Computed values

crystal	system	theory	remark	N 1s core-level binding energy (CLBE, from the surface's pre-adsorption vacuum level, aligned to one measured peak) [eV]
α-cristobalite SiO2(101) surface with 2.4 OSi(CH3)3 and 2.4 OH groups per nm²	N atom (in a molecule with no bond to the surface; bonded to 3 H; accepting an H bond from O, donating an H bond to O) of intact adsorbed NH3, 0.61 nm⁻² coverage	r²SCAN ΔSCF on r²SCAN+rVV10 geometries	its lab check passed, but had no case like this; one of several forms of this termination	404.46